Computed values

Within r2SCAN, the lutetium iron carbide LuFeC2 [P4/nmm, No. 129] is found to have a cell volume per atom of 11.1 Å³ per atom. Within PBEsol, Cd2HgSe3 [P3m1] is found to have a cell volume per atom of 28.5 Å³ per atom.